orthorhombic Sc3P in Pnma, orthorhombic, (110) facet by r2SCAN → surface energy 1.47 J m-2
fcc Cu (100)/orthorhombic YAlO3 (100) by r2SCAN+rVV10 → minimum atom–atom distance between film and substrate 2.03 Å, interface dipole barrier 0.996 eV
hexagonal Ni2Ta3Th in P6/mmm, hexagonal, (11-22) facet, non-spin-polarized by r2SCAN → surface energy 2.22 J m-2
hexagonal Ti2AlC (0001)/cubic Laves phase HfMo2 (111) by r2SCAN+rVV10 → work of interfacial separation 5.41 J m-2, minimum atom–atom distance between film and substrate 2.78 Å, interfacial contact potential 0.0422 eV